Calculated properties

Formula, Symmetry, Theory, Splitting of the top two valence bands [eV]
BaPt4As6, "C2/c, monoclinic", r²SCAN, 0.32
K3SnSe3, P21/c, r²SCAN+rVV10, 0.14
Ba4Pb2Zn4B14O31, "P1, triclinic", r²SCAN, 0.07
Ge2ON2, "Cmc2_1, orthorhombic", r²SCAN, 0.13
CsCuTiSe3, "P2_1/m, monoclinic", r²SCAN+rVV10, 0.22
Tl2InAt3, "Immm, orthorhombic", r²SCAN+rVV10, 0.82
Ba2CaBi2, Cmc21, r²SCAN+rVV10, 0.01
C10H10FNO3S, "P-1, triclinic", r²SCAN+rVV10, 0.08
K2RaBr6, "P-1, triclinic", r²SCAN+rVV10, 0.09
Ag6OF4, "Cc, monoclinic", r²SCAN, 0.06
Zr6CI12, "R-3, rhombohedral", r²SCAN+rVV10, 1.29
Ho2(CO3)3, "I2_13, cubic", r²SCAN, 0.00
RbLiCaBr4, "P2_1/m, monoclinic", r²SCAN+rVV10, 0.10
C9H8N4, "P4_2/n, tetragonal", r²SCAN+rVV10, 0.00
BiHP4O12, "P-1, triclinic", r²SCAN, 0.01
C6H7N3O, "C2/c, monoclinic", r²SCAN+rVV10, 0.00